Simulation summary

the reaction Ni(EtCp)2* → Ni(EtCp)* + (EtCp)* on Ni(111)
functional: harmonic transition-state theory on r²SCAN+rVV10//rev-vdW-DF2
remark: the same calculation in rev-vdW-DF2 missed its lab check on barriers; only an estimate, as no saddle converged
log₁₀ of the forward rate constant k_f (s⁻¹) at 200 °C: 7.8
log₁₀ of the forward rate constant k_f (s⁻¹) at 300 °C: 8.5
log₁₀ of the forward rate constant k_f (s⁻¹) at 400 °C: 9.0
log10 of the backward rate constant in site⁻¹ s⁻¹ at 300 °C and unit coverages: -6.3
log₁₀ of the surface reaction probability per collision from the gas phase at 300 °C: 0.0

reaction Si2Cl6* → 2 SiCl3* on Si-terminated CoSi2(111) precovered with 2.7 (EtCp) per nm², 1.49 nm² cell
functional: harmonic transition-state theory on optB88-vdW//rev-vdW-DF2
remark: the same calculation in rev-vdW-DF2 missed its lab check on clean surfaces' barriers; only an estimate, as no saddle converged; may be too fast, as any rise to the separated fragments isn't counted
log₁₀ of the forward rate constant k_f (s⁻¹) at 200 °C: -12.5
log₁₀ of the forward rate constant k_f (s⁻¹) at 300 °C: -7.8
log₁₀ of the forward rate constant k_f (s⁻¹) at 400 °C: -4.5
log10 of the reactive sticking coefficient at 300 °C, neglecting site blocking by the layer: -19.7